DFT results

Crystal	Space group	Method	Remark	ΔH_mix relative to InBO3 (R-3c) and InAlO3 (R-3c) [meV/atom]
In2AlBO6	R32	DFT-PBE	doubtful: the cell and its end members may not have kept one structure	66.68